First-principles data

[r²SCAN] low-density amorphous InGaZnO4 (5.53 g/cm³), hydroxyl's H at interstitial H (charge +1) (remark: such values missed their lab check, which had only other elements; a learned potential made the glass; some sites aren't minima in HSE06; some sites include a lasting rearrangement of the glass): mean abs(C_Q) for ²H over the 5 sites whose O is coordinated to 2 In + 1 Zn = 0.246 MHz, size of the quadrupole coupling C_Q of ²H (mean over the 3 sites where its O is bonded to 3 In) = 0.255 MHz, mean abs(C_Q) for ²H over the 4 sites whose O is coordinated to 1 In + 1 Ga = 0.235 MHz, size of the quadrupole coupling C_Q of ²H (mean over the 3 sites where its O is bonded to 1 In, 1 Ga and 1 Zn) = 0.237 MHz
[transition-state theory on r2SCAN+rVV10 (no better than guessing on published processes)] bare Mo(110) vs. amorphous Si3N4, NH2 and NH densities 4.3 and 4.3 nm⁻², initial uptake of Mo(C6H6)2 after the inhibitor acetic acid (100 Pa; a full layer wherever it stays), precursor at 10 Pa (remark: this method missed its lab check on sticking probabilities; first steps on ideal surfaces, not a film's selectivity; one patch of a glass that a learned potential made; the limits are for a further step that takes 1 s or no time; the slab has a lower form; this approach missed its lab check on selectivity; uptake on Si3N4 is rough): lower bound on log10 of the ratio of uptake rates, Mo(110) to Si3N4, at 150 °C = -11.2, upper end of the range of log10(rate on Mo(110) / rate on Si3N4) for uptake at 150 °C = 16.0
[r²SCAN] amorphous mixed oxide of indium, gallium and zinc in the atomic proportions 1:3:6, O atom (bonded to 1 Ga and 2 Zn; to 1 Ga and 3 Zn without the defect; 2.74 Å from the defect) at an O vacancy (charge +2; the missing O was bonded to 1 Ga and 3 Zn; nearest metals Zn at 2.0 Å, Zn at 2.5 Å, Zn at 2.7 Å, Ga at 2.8 Å and Ga at 3.1 Å) (remark: such values missed their lab check; a learned potential made the glass; includes a lasting rearrangement of the glass): electric quadrupole coupling constant C_Q of the O-17 nucleus = 4.15 MHz, ηQ = 0.28
[GGA-PBEsol] Ni2Si (Pnma), off-center O on the Ni site, the 4c Ni site whose nearest neighbor is Si at 2.29 Å (remark: not checked against measurements): relative formation energy of O (most stable site = 0) under extreme Ni-rich conditions, at which a native defect forms at no energy cost = 0.27 eV, relative formation energy of O (most stable site = 0) under extreme Si-rich conditions, at which a native defect forms at no energy cost = 0.06 eV, ΔEf relative to the most stable O site (midpoint chemical potentials) = 0.06 eV